Simulation summary

CuSrSb (space group P6_3/mmc), uniaxially strained by -1% along [0001] by PBE => N(E) within ~0.2 eV of EF 0.060 states/eV per atom, E_strain 0.406 meV atom⁻¹, applied uniaxial stress (σ > 0 for tension) -0.524 GPa
Hf2Ba2SiCl5 (space group Immm) by PBEsol => N(E) within ~0.2 eV of EF 0.268 states/eV per atom
β-H2CoO2, -1% equibiaxial strain in (0001) by r²SCAN (remark: doubtful: the average over energy may be far from the value at the Fermi level itself, and can even change the other way) => N(E) within ~0.2 eV of EF 0.989 states/eV per atom
BeAu (space group P2_13) by PBE => N(E) within ~0.2 eV of EF 0.236 states/eV per atom
MoTiH (space group Cm), -1.6% equibiaxial strain in (100) by PBE => N(E) within ~0.2 eV of EF 0.739 states/eV per atom, mean Fermi velocity ⟨vF⟩ 3.451 10⁵ m/s, E_strain 5.863 meV atom⁻¹, average in-plane stress (tensile positive) -4.678 GPa
HfNb2TaC3 (space group R3m), keeping the TaNb2VC3 lattice by PBEsol => N(E) within ~0.2 eV of EF 0.378 states/eV per atom
VCaBaO4 (space group I4mm) by PBEsol => N(E) within ~0.2 eV of EF 0.366 states/eV per atom, spin polarization near the Fermi level 84.36 %, largest single-site spin moment (m_max) 0.840 μB
NbCr2Si6 (space group C222), +1% biaxial strain in the (001) plane by LDA => N(E) within ~0.2 eV of EF 0.435 states/eV per atom
Sn2Au3Co3 (space group R3m), under 4 GPa pressure by LDA => N(E) within ~0.2 eV of EF 0.999 states/eV per atom, spin polarization near the Fermi level -48.18 %, largest single-site spin moment (m_max) 1.368 μB
CdHgMn2S4 (space group P3m1), on the lattice of CdHgZn2S4 by PBEsol (remark: doubtful) => N(E) within ~0.2 eV of EF 0.177 states/eV per atom, spin polarization near the Fermi level -40.66 %
ordered Hf0.5Zr0.5VSi2 (space group Pmm2) by PBEsol => N(E) within ~0.2 eV of EF 0.500 states/eV per atom
InCu (space group R-3m) by PBEsol => N(E) within ~0.2 eV of EF 0.409 states/eV per atom